{"compound": "zinc-blende SiGe", "space_group": "F-43m", "system": "+0.75% biaxial strain in the (001) plane", "method": "GFN1-xTB (tight binding)", "remark": "doubtful: the gap is so narrow that the bands may be inverted", "m_h* (harmonic average over directions) [m_0]": 0.206}
{"compound": "CdS4TeZn4", "space_group": "R3m, No. 160", "method": "PET-OMat-S (machine-learned potential)", "mean atomic volume [Å^3/atom]": 23}
{"compound": "MgO5Zn4", "space_group": "R3m, No. 160", "method": "PBEsol", "bulk modulus B_0 [GPa]": 139}
{"compound": "Cd4HgS5", "space_group": "R3m, No. 160", "method": "PET-OMat-S (machine-learned potential)", "mean atomic volume [Å^3/atom]": 26}